Simulation summary

Within rev-vdW-DF2, Y2CBr2 (R-3m) is found to have a calculated density of 4.93 g/cm³ and an E_hull (compound itself excluded from the hull) of -40 meV per atom.

Within r2SCAN+rVV10, Ac3Ge2C12 (P-3m1) is found to have a ΔHf of -0.24 eV per atom.

Within DFT (PBEsol), zirconium tantalum gallium carbide (Zr3Ta2Ga3C) (P6_3/mcm) is found to have a bulk elastic modulus of 160 GPa.

Experiment gives SiC (phase not stated) a formation enthalpy of -65.3 kJ/mol (298 K, marked uncertain). carborundum (Ima2) was studied in HSE06 hybrid DFT, where its ΔHf equals -0.20 eV per atom.